First-principles data

At the r2SCAN level, Ga on Si's site next to Te on Si's site in diamond cubic Si in Fd-3m (charge +1) (remark: such values missed their lab check; one k-point can split like atoms by about 0.3 eV; the frozen core may make Si's shifts 10 to 20% too large) shows an initial-state Si 2p core-level binding-energy shift relative to the perfect crystal, averaged over 3 atoms 3.0 Å from the defect center of -0.06 eV, an initial-state Si 2p core-level binding-energy shift relative to the perfect crystal, averaged over 3 atoms 3.3 Å from the defect center of 1.00 eV, an initial-state Si 2p core-level binding-energy shift relative to the perfect crystal, averaged over 5 atoms 4.0 Å from the defect center of 0.21 eV, an initial-state Si 2p core-level binding-energy shift relative to the perfect crystal, averaged over 2 atoms 4.1 Å from the defect center of 0.38 eV, an initial-state Si 2p core-level binding-energy shift relative to the perfect crystal, averaged over 3 atoms 4.7 Å from the defect center of 0.13 eV and an initial-state Si 2p core-level binding-energy shift relative to the perfect crystal, averaged over 3 atoms 5.1 Å from the defect center of 0.38 eV.